With rVV10, we obtain for rhombohedral BiSbAs2 (R3m) (-1% uniaxial strain along [1-100]) (remark: doubtful) a Fermi velocity averaged over the Fermi surface of 4.983 10⁵ m/s. Calculations on cubic ordered Ba0.5Ca0.5 (Fd-3m) (on the lattice of BaSr) with WC (remark: doubtful) yield a Fermi velocity averaged over the Fermi surface of 2.066 10⁵ m/s.